compound, symmetry, case, method, computed lowest direct bandgap [eV]
SnInYBr6, P312, "(11-20) face, 14.8 Å film", LDA, 2.699
CuLaO3, Pbcm, "(110) face, 7.6 Å film", HSE06, 2.129
BeHgMgS3, P3m1, "(11-20) face, 5.8 Å film", r2SCAN, 2.470
Zn3Hg2Te5, Cm, "(010) face, 4.4 Å film", HSE06, 2.570
MgSiPAs, -, "(010) film, about 8 Å thick ({110} on the underlying tetragonal axes), with Bi for the outermost As", HSE12, 1.597
GaSF, Pnnm, "sheet, 4 layers", HISS, 5.393
Bi2Sb4S4Te5, Cm, "sheet, 2 layers", HSE12+SOC, 0.351
Pb3S2Br2, C2/m, "(110) surface, 8.0 Å film", HSE06, 2.956